Calculated properties

| formula | symmetry | system | theory | calculated energy gap [eV] | experiment |
|---|---|---|---|---|---|
| Na3As-type sodium antimonide | - | +3% strain along the [1-100] axis, no transverse cell relaxation | GGA-PBEsol | 0.35 | Na3Sb (hexagonal, Na3As type, P63/mmc): band gap = 1.1 eV (n-type) |
| Bi4 Sb2 Te9 | - | 2D form | HSE | 1.19 | - |
| orthorhombic Ge1 O4 Si1 | Cmmm | (001)-plane biaxial strain: -2.25%, cell clamped out of plane | HSE06@PBE | 5.68 | - |
| rhombohedral thallium bismuth sulfide | R-3m | - | HSE06@PBE | 0.88 | band gap = 0.4 eV |